{"compound": "Na2ScO6I", "space_group": "R-3, #148", "method": "PBEsol", "harmonic mean of the directional hole effective masses [m_e]": 3.281, "shear modulus (VRH average) [GPa]": 65.13, "Hill Young's modulus E_H [GPa]": 166.7, "elastic stiffness coefficient c11 [GPa]": 236.5, "elastic stiffness coefficient c12 [GPa]": 77.74}